DFT results

When a Ga atom (bonded to 4 O; 3.12 Å from the defect) at an O vacancy (charge +2; the missing O was bonded to 1 In, 1 Ga and 1 Zn; nearest metals In at 1.9 Å, Zn at 2.0 Å, Ga at 2.5 Å, Ga at 3.1 Å and Ga at 3.3 Å) in amorphous phase of InGaZnO4 (270 K/ps quench) is calculated with HSE06 on r2SCAN geometries (remark: such values missed their lab check; a learned potential made the glass), the quadrupole coupling C_Q of ⁷¹Ga is 29.7 MHz.